DFT results

| Formula | Space group | Theory | Result |
|---|---|---|---|
| AgCrTiS4 | P2 | r²SCAN shifted to the HSE06 gap | long-wavelength refractive index 3.33; high-frequency dielectric constant 11.1; optical constant n at 589 nm 3.93; Δn (long-wavelength limit) 0.376; optical birefringence at 589 nm 0.881; direct absorption onset at α = 1 μm⁻¹ 1.36 eV |
| orthorhombic strontium chromium nitride Sr3CrN3 | #63 | r²SCAN shifted to the HSE06 gap | long-wavelength refractive index 2.61; high-frequency dielectric constant 6.81; optical constant n at 589 nm 2.84; Δn (long-wavelength limit) 0.078; optical birefringence at 589 nm 1.133; direct absorption onset at α = 1 μm⁻¹ 1.52 eV |
| trigonal rubidium bismuth neptunium oxide Rb3BiNp2O9 | #164 | r²SCAN shifted to the HSE06 gap | long-wavelength refractive index 2.34; high-frequency dielectric constant 5.45; optical constant n at 589 nm 2.52; Δn (long-wavelength limit) 0.010; optical birefringence at 589 nm 0.015; V-number 7.9 |
| Tl2NbSCl5 | I4mm | r²SCAN+rVV10 shifted to the HSE06 gap | long-wavelength refractive index 2.24; high-frequency dielectric constant 5.02; optical constant n at 589 nm 2.37; Δn (long-wavelength limit) 0.126; optical birefringence at 589 nm 0.178; direct absorption onset at α = 1 μm⁻¹ 3.26 eV |